First-principles data

1. ZnGa3 (Pm-3m): r2SCAN meta-GGA volume-normalized absorption cross section of a small nanosphere in water (400–700 nm) 1.9 μm²/μm³, volume-normalized absorption cross section of a small nanosphere in water (700–1350 nm) 0.59 μm²/μm³
2. Ti6ON (P-31c): r2SCAN meta-GGA volume-normalized absorption cross section of a small nanosphere in water (400–700 nm) 14 μm²/μm³, volume-normalized absorption cross section of a small nanosphere in water (700–1350 nm) 4.3 μm²/μm³
3. trigonal CaLaPt2Ga2 intermetallic (P-3m1): r2SCAN meta-GGA volume-normalized absorption cross section of a small nanosphere in water (400–700 nm) 26 μm²/μm³, volume-normalized absorption cross section of a small nanosphere in water (700–1350 nm) 6.7 μm²/μm³
4. tetragonal Ti4NbIn3 intermetallic (I4/mmm): r2SCAN meta-GGA volume-normalized absorption cross section of a small nanosphere in water (400–700 nm) 14 μm²/μm³, volume-normalized absorption cross section of a small nanosphere in water (700–1350 nm) 3.7 μm²/μm³
5. tetragonal YPd9Au2 intermetallic (P4/mmm): r2SCAN meta-GGA volume-normalized absorption cross section of a small nanosphere in water (400–700 nm) 19 μm²/μm³, volume-normalized absorption cross section of a small nanosphere in water (700–1350 nm) 4.3 μm²/μm³
6. monoclinic Nb8C3N2 (C2/m): r2SCAN meta-GGA volume-normalized absorption cross section of a small nanosphere in water (400–700 nm) 12 μm²/μm³, volume-normalized absorption cross section of a small nanosphere in water (700–1350 nm) 4.7 μm²/μm³
7. orthorhombic tantalum molybdenum beryllium boride TaMo3BeB3 (Amm2): r2SCAN meta-GGA volume-normalized absorption cross section of a small nanosphere in water (400–700 nm) 13 μm²/μm³, volume-normalized absorption cross section of a small nanosphere in water (700–1350 nm) 5.6 μm²/μm³
8. monoclinic Mg2NiGa2 intermetallic (C2/m): r2SCAN meta-GGA volume-normalized absorption cross section of a small nanosphere in water (400–700 nm) 15 μm²/μm³, volume-normalized absorption cross section of a small nanosphere in water (700–1350 nm) 4.1 μm²/μm³